{"formula": "amorphous In-Ga-Zn oxide (In:Ga:Zn = 2:3:1)", "case": "Ga atom (bonded to 5 O at 1.88 to 1.98 Å), defect-free, quenched sample 4", "xc": "LAK on r²SCAN geometries", "remark": "such values missed their lab check; a learned potential made the glass", "quadrupole coupling C_Q of ⁷¹Ga [MHz]": 15.5}
{"formula": "amorphous In-Ga-Zn oxide (In:Ga:Zn = 1:3:2)", "case": "Ga atom (bonded to 4 O; 2.43 Å from the defect) at an O vacancy with one H 3.8 Å away (charge -1; as H on metal; the missing O was bonded to 3 Ga; the metals nearest to the vacant site are Ga at 1.4 Å, In at 2.1 Å, Zn at 2.4 Å, Ga at 3.3 Å and Ga at 3.4 Å)", "xc": "r²SCAN", "remark": "such values missed their lab check; a learned potential made the glass; metals trap two of the electrons, and in HSE06 such forms are almost never as stable as charge +1; the sign means little, as η is near 1", "quadrupole coupling C_Q of ⁷¹Ga [MHz]": 20.9, "field-gradient asymmetry η": 0.93}
{"formula": "glassy Ga2O3", "case": "Ga atom (bonded to 5 O; 3.77 Å from the defect) at an O vacancy (charge 0; the missing O was bonded to 3 Ga; nearest metals Ga at 1.6 Å, Ga at 1.6 Å, Ga at 2.7 Å, Ga at 3.1 Å and Ga at 3.6 Å)", "xc": "r²SCAN", "remark": "such values missed their lab check; a learned potential made the glass; the sign means little, as η is near 1", "quadrupole coupling C_Q of ⁷¹Ga [MHz]": -9.5, "field-gradient asymmetry η": 0.97}
{"formula": "In-Ga-O in the amorphous phase (In:Ga at. ratio 1:5)", "case": "Ga atom (bonded to 5 O; 3.67 Å from the defect) at an O vacancy holding two H (charge +2; as one H on metal and a hydroxyl; the missing O was bonded to 3 Ga; nearest metals Ga at 1.9 Å, Ga at 2.2 Å, Ga at 2.3 Å, In at 3.5 Å and Ga at 3.7 Å)", "xc": "r²SCAN", "remark": "such values missed their lab check; a learned potential made the glass", "quadrupole coupling C_Q of ⁷¹Ga [MHz]": 21.5, "field-gradient asymmetry η": 0.58}
{"formula": "In-Ga-O in the amorphous phase (In:Ga at. ratio 1:2)", "case": "Ga atom (bonded to 5 O; 3.25 Å from the defect) at interstitial H (charge +1; as a hydroxyl; nearest metals Ga at 2.2 Å, Ga at 2.4 Å, Ga at 2.5 Å, In at 2.9 Å and Ga at 3.3 Å)", "xc": "HSE06 on r²SCAN geometries", "remark": "such values missed their lab check; a learned potential made the glass", "quadrupole coupling C_Q of ⁷¹Ga [MHz]": -14.0}
{"formula": "low-density amorphous InGaZnO4 (5.53 g/cm³)", "case": "Ga atom (bonded to 4 O; 3.49 Å from the defect) at interstitial H (charge -1; as H on metal; nearest metals Ga at 1.5 Å, Ga at 2.7 Å, Ga at 2.8 Å, Ga at 3.2 Å and Zn at 3.3 Å)", "xc": "r²SCAN", "remark": "such values missed their lab check; a learned potential made the glass; usually not the lowest form at this charge; includes a lasting rearrangement of the glass", "quadrupole coupling C_Q of ⁷¹Ga [MHz]": 20.3, "field-gradient asymmetry η": 0.66}
{"formula": "In-Ga-Zn oxide (amorphous, 1:3:6 metal atomic ratio)", "case": "Ga atom (bonded to 4 O; 3.66 Å from the defect) at an O vacancy holding one H (charge -1; as H on metal; the missing O was bonded to 1 Ga and 3 Zn; nearest metals Zn at 1.7 Å, Ga at 1.8 Å, Zn at 2.1 Å, Zn at 2.1 Å and Ga at 3.4 Å)", "xc": "HSE06 on r²SCAN geometries", "remark": "such values missed their lab check; a learned potential made the glass; it may ionize in a larger cell; metals trap two of the electrons, and in HSE06 such forms are almost never as stable as charge +1", "quadrupole coupling C_Q of ⁷¹Ga [MHz]": 20.2}
{"formula": "amorphous In-Ga-Zn oxide (In:Ga:Zn = 2:1:2)", "case": "Ga atom (neighbours O at 1.84, 1.85, 1.86 and 1.98 Å; nearest metal In at 2.99 Å; 2.72 Å from the defect) at interstitial H (charge +1; as a hydroxyl; nearest metals In at 2.6 Å, In at 2.7 Å, Ga at 2.7 Å, In at 2.8 Å and In at 3.0 Å)", "xc": "LAK on r²SCAN geometries", "remark": "such values missed their lab check; a learned potential made the glass", "quadrupole coupling C_Q of ⁷¹Ga [MHz]": 32.7, "field-gradient asymmetry η": 0.25}
{"formula": "In-Ga-O in the amorphous phase (In:Ga at. ratio 2:1)", "case": "Ga atom (bonded to 5 O; 2.95 Å from the defect) at interstitial H (charge -1; as a hydroxyl; nearest metals In at 2.4 Å, In at 2.5 Å, In at 2.5 Å, In at 2.6 Å and Ga at 3.0 Å)", "xc": "HSE06 on r²SCAN geometries", "remark": "such values missed their lab check; a learned potential made the glass; metals trap two of the electrons, and in HSE06 such forms are almost never as stable as charge +1; includes a lasting rearrangement of the glass", "quadrupole coupling C_Q of ⁷¹Ga [MHz]": 11.6}
{"formula": "In-Ga-Zn oxide (amorphous, 2:1:1 metal atomic ratio)", "case": "Ga atom (bonded to 4 O; 3.75 Å from the defect) (the higher in coupling of 2 such) at an O vacancy holding one H (charge -1; as H on metal; the missing O was bonded to 2 In and 1 Ga; nearest metals In at 2.0 Å, In at 2.1 Å, Ga at 2.1 Å, Zn at 2.7 Å and Zn at 3.2 Å)", "xc": "LAK on r²SCAN geometries", "remark": "such values missed their lab check; a learned potential made the glass; it may ionize in a larger cell; metals trap two of the electrons, and in HSE06 such forms are almost never as stable as charge +1", "quadrupole coupling C_Q of ⁷¹Ga [MHz]": 22.7}
{"formula": "Ga-Zn-O in the amorphous phase (Ga:Zn at. ratio 1:1)", "case": "Ga atom (with a share of the trapped electrons; neighbours O at 1.85, 1.88 and 2.09 Å; nearest metal Ga at 2.52 Å; 1.67 Å from the defect) at an O vacancy holding one H (charge -1; as H on metal; the missing O was bonded to 2 Ga and 1 Zn; nearest metals Ga at 1.2 Å, Ga at 1.7 Å, Zn at 2.7 Å, Ga at 3.5 Å and Zn at 3.6 Å)", "xc": "r²SCAN", "remark": "such values missed their lab check; a learned potential made the glass; metals trap two of the electrons", "quadrupole coupling C_Q of ⁷¹Ga [MHz]": 28.3, "field-gradient asymmetry η": 0.58}
{"formula": "Ga-Zn-O in the amorphous phase (Ga:Zn at. ratio 2:1)", "case": "Ga atom (bonded to 5 O; 3.92 Å from the defect) at interstitial H (charge -1; as a hydroxyl; nearest metals Ga at 2.5 Å, Ga at 2.5 Å, Ga at 2.6 Å, Ga at 3.0 Å and Ga at 3.1 Å)", "xc": "r²SCAN", "remark": "such values missed their lab check; a learned potential made the glass; metals trap two of the electrons; includes a lasting rearrangement of the glass", "quadrupole coupling C_Q of ⁷¹Ga [MHz]": 10.9, "field-gradient asymmetry η": 0.51}
{"formula": "In-Ga-Zn oxide (amorphous, 1:4:1 metal atomic ratio)", "case": "Ga atom (with a share of the trapped electrons; neighbours O at 1.83, 1.90 and 1.91 Å; nearest metal In at 2.64 Å; 1.48 Å from the defect) at an O vacancy (charge 0; the missing O was bonded to 1 In, 1 Ga and 1 Zn; nearest metals Ga at 1.5 Å, In at 1.8 Å, Zn at 2.5 Å, Ga at 3.3 Å and Ga at 3.5 Å)", "xc": "LAK on r²SCAN geometries", "remark": "such values missed their lab check; a learned potential made the glass", "quadrupole coupling C_Q of ⁷¹Ga [MHz]": -17.1, "field-gradient asymmetry η": 0.56}
{"formula": "amorphous Ga-Zn oxide (Ga:Zn = 5:1)", "case": "Ga atom (bonded to 4 O; 2.92 Å from the defect) at an O vacancy holding two H (charge 0; as two H on metals; the missing O was bonded to 3 Ga; nearest metals Ga at 1.7 Å, Ga at 1.9 Å, Ga at 2.0 Å, Ga at 3.2 Å and Zn at 3.2 Å)", "xc": "r²SCAN", "remark": "such values missed their lab check; a learned potential made the glass; includes a lasting rearrangement of the glass", "quadrupole coupling C_Q of ⁷¹Ga [MHz]": 26.7, "field-gradient asymmetry η": 0.47}
{"formula": "In-Ga-Zn oxide (amorphous, 1:2:1 metal atomic ratio)", "case": "Ga atom (bonded to 3 O; to 4 O without the defect; 2.37 Å from the defect) at an O vacancy (charge 0; the missing O was bonded to 1 In and 2 Ga; nearest metals Ga at 1.6 Å, In at 1.9 Å, Ga at 2.4 Å, Zn at 2.8 Å and In at 3.6 Å)", "xc": "LAK on r²SCAN geometries", "remark": "such values missed their lab check; a learned potential made the glass", "quadrupole coupling C_Q of ⁷¹Ga [MHz]": 64.3}
{"formula": "amorphous Ga-Zn oxide (Ga:Zn = 1:2)", "case": "Ga atom (bonded to 4 O at 1.82 to 1.85 Å), defect-free, quenched sample 6", "xc": "LAK on r²SCAN geometries", "remark": "such values missed their lab check; a learned potential made the glass; the sign means little, as η is near 1", "quadrupole coupling C_Q of ⁷¹Ga [MHz]": 10.7}
{"formula": "Ga-Zn-O in the amorphous phase (Ga:Zn at. ratio 1:5)", "case": "Ga atom (bonded to 4 O; 3.59 Å from the defect) at interstitial H (charge -1; as a hydroxyl; nearest metals Ga at 2.3 Å, Zn at 2.6 Å, Zn at 2.7 Å, Ga at 2.7 Å and Ga at 3.4 Å)", "xc": "HSE06 on r²SCAN geometries", "remark": "such values missed their lab check; a learned potential made the glass; metals trap two of the electrons, and in HSE06 such forms are almost never as stable as charge +1", "quadrupole coupling C_Q of ⁷¹Ga [MHz]": -18.5}
{"formula": "In-Ga-Zn oxide (amorphous, 1:1:2 metal atomic ratio)", "case": "Ga atom (bonded to 4 O at 1.79 to 1.92 Å), quenched structure 7, no defects", "xc": "LAK on r²SCAN geometries", "remark": "such values missed their lab check; a learned potential made the glass", "quadrupole coupling C_Q of ⁷¹Ga [MHz]": 27.0}
{"formula": "In-Ga-Zn oxide (amorphous, 10:1:1 metal atomic ratio)", "case": "Ga atom (bonded to 4 O; 1.97 Å from the defect) at an O vacancy (charge +2; the missing O was bonded to 3 In and 1 Ga; nearest metals Ga at 2.0 Å, In at 2.3 Å, In at 2.4 Å, In at 2.9 Å and In at 3.5 Å)", "xc": "r²SCAN", "remark": "such values missed their lab check; a learned potential made the glass; includes a lasting rearrangement of the glass; the sign means little, as η is near 1", "quadrupole coupling C_Q of ⁷¹Ga [MHz]": -14.6, "field-gradient asymmetry η": 0.90}